Calculated properties

When a Zr atom (bonded to 6 O at 1.96 to 2.17 Å; 2.6 Å from the defect's centre; 0.2 Å into the amorphous SiO2 from the SiO2/Hf0.5Zr0.5O2 interface nearest the channel's lower face) at an O vacancy (charge 0; 0.8 Å into the amorphous SiO2 from the SiO2/Hf0.5Zr0.5O2 interface nearest the channel's lower face) in a stack of Hf0.5Zr0.5O2/SiO2 (IL)/Si(001) is calculated with PBEsol ΔSCF on HSE06 geometries (remark: atoms' shifts narrowly missed their lab check; one small model of the interface; atoms move off their sites; without the defect, a final state kept from drawing electrons into an empty level; a final state kept from drawing electrons into an empty level), the ΔBE (Zr 3d, same atom, with defect minus without) is -0.02 eV, the Zr 3d core-level shift in the initial-state approximation, with respect to the same atom in the absence of the defect is -0.01 eV and the final-state component of the Zr 3d CLS vs. the same atom in the defect-free cell is -0.01 eV.
We ran r2SCAN ΔSCF on the Zr_Hf–F_O center in monoclinic hafnium(IV) oxide in P2_1/c (charge +1, on the O site with 3 Hf at 2.04 to 2.14 Å, atom: Zr with 6 O at 2.04 to 2.22 Å and 1 F at 2.30 Å, part of the defect) (remark: such values missed their lab check, which had only other elements) and found that its Zr 3d XPS chemical shift vs. Zr on the Hf site (q = 0) is 0.44 eV, its initial-state Zr 3d binding-energy shift with respect to the Zr_Hf defect with charge 0 is 0.41 eV and its final-state relaxation contribution to the Zr 3d BE shift (reference: Zr on the Hf sublattice at charge 0) is 0.03 eV.